Computed values

underdense amorphous InGaZnO4 of density 5.53 g/cm³, 11 O atoms (those within 4 Å of the defect) at an O vacancy (charge +2; the missing O was bonded to 1 In, 1 Ga and 2 Zn; nearest metals Zn at 1.5 Å, Ga at 2.3 Å, In at 2.4 Å, Ga at 3.2 Å and Zn at 3.3 Å) / DFT (r2SCAN) (remark: not checked against measurements; a learned potential made the glass; without the cell's charged background, about 0.2 eV higher per unit of positive charge) / average initial-state O 1s BE shift vs. the same atoms in the defect-free cell 0.13 eV
amorphous indium-zinc oxide (5:1 In:Zn), 18 non-hydroxyl O atoms (those within 4 Å of the defect) at an O vacancy holding two H (charge +2; as one H on metal and a hydroxyl; the missing O was bonded to 3 In; nearest metals In at 2.0 Å, In at 2.1 Å, In at 2.3 Å, Zn at 3.4 Å and In at 3.6 Å) / DFT (r2SCAN) (remark: not checked against measurements; a learned potential made the glass; without the cell's charged background, about 0.2 eV higher per unit of positive charge) / average initial-state O 1s BE shift vs. the same atoms in the defect-free cell 0.24 eV
amorphous Ga-Zn oxide (Ga:Zn = 1:1), 12 O atoms (those within 4 Å of the defect) at an O vacancy holding one H (charge -1; as H on metal; the missing O was bonded to 2 Ga and 1 Zn; nearest metals Ga at 1.9 Å, Zn at 2.1 Å, Ga at 2.6 Å, Zn at 3.0 Å and Zn at 3.1 Å) / DFT (r2SCAN) (remark: not checked against measurements; a learned potential made the glass; metals trap two of the electrons; without the cell's charged background, about 0.2 eV higher per unit of positive charge) / average initial-state O 1s BE shift vs. the same atoms in the defect-free cell -0.16 eV